According to r2SCAN shifted to the HSE06 gap, monoclinic TlVPS$_5$ in C2/m, #12 has a long-wavelength refractive index of 2.54, an optical permittivity ε$_{opt}$ of 6.44, a 589 nm refractive index of 2.71, an optical birefringence (λ → ∞) of 0.364, a 589 nm birefringence of 0.297 and a threshold energy for direct absorption of 1 per micrometer of 1.48 eV.

According to r2SCAN+rVV10, C10H12FeN6O2PdS4 in P-1 has an E above hull of 281 meV/atom, a cohesive energy per atom of 4.59 eV/atom and a crystallographic density D$_x$ of 2.04 g/cm^3.

According to r²SCAN, Gd3Ni7B2 in P63/mmc has an electron occupation of the 5d subshell per gadolinium atom of 2.4, a normalized first moment of the occupied Gd 5d projected density of states about E$_F$ of -2.80 eV, an electron occupation of the 4f subshell per gadolinium atom of 7.1, a normalized first moment of the occupied Gd 4f projected density of states about E$_F$ of -5.13 eV, an electron occupation of the 3d subshell per nickel atom of 8.8 and a normalized first moment of the occupied Ni 3d projected density of states about E$_F$ of -2.39 eV.

According to r2SCAN+U, triclinic K$_2$CoSi$_4$O$_{10}$ in P-1, #2 has an electron occupation of the 3p subshell per potassium atom of 6.0, an occupied K 3p band centre relative to the VBM of -12.50 eV, an electron occupation of the 3d subshell per cobalt atom of 7.2, an occupied Co 3d band centre relative to the VBM of -2.31 eV, an electron occupation of the 3p subshell per silicon atom of 0.9 and an occupied Si 3p band centre relative to the VBM of -6.04 eV.

At the r²SCAN level, tetragonal MgHf$_4$Rh$_5$ in P4/mmm, #123 shows a reflectance (λ = 450 nm) of 34 %, a reflectance (λ = 550 nm) of 40 %, a reflectance (λ = 633 nm) of 50 % and a reflectance (λ = 650 nm) of 53 %.

According to r²SCAN, cubic ScMgPdCu in F-43m, #216 has a DOS(E$_F$) of 0.60 per eV per atom.

According to r2SCAN+rVV10 shifted to the HSE06 gap, Br8CsSbZn2 in No. 148 has a n$_o$(589 nm) of 2.18 and a refractive index for 589 nm light polarised parallel to the c-axis of 2.19.

At the r²SCAN level, orthorhombic Y$_2$ScSe$_3$ in Immm, #71 shows a bulk modulus B$_0$ of 85 GPa.

At the r2SCAN+U level, hexagonal Zn$_2$Mn$_3$O$_8$ in P6$_3$mc, #186 shows a V/N of 10.2 Å3/atom.

According to r2SCAN+rVV10, monoclinic Tl$_3$Bi$_2$PuTe$_6$ in C2/m, #12 has an E above hull of 7 meV/atom, a cohesive energy per atom of 3.14 eV/atom, a crystallographic density D$_x$ of 8.05 g/cm^3 and a ΔE$_f$ with SOC of -0.493 eV/atom.

At the r²SCAN level, tetragonal LaMg$_2$Al$_2$ in I4/mmm, #139 (remark: metallic, and in good metals electrons carry most of the heat) shows a B/G of 1.35, a longitudinal speed of sound of 5.72 km s⁻¹, a transverse speed of sound of 3.49 km s⁻¹, an average elastic wave velocity v$_m$ of 3.86 km s⁻¹, a θ$_D$ of 397 K and a minimum lattice contribution to the thermal conductivity of 0.84 W/mK.

According to r²SCAN, orthorhombic Mn$_3$GeN in Cmcm, #63 has an average Mn Bader charge of 0.87 e, an average Ge Bader charge of -0.95 e and an average N Bader charge of -1.64 e.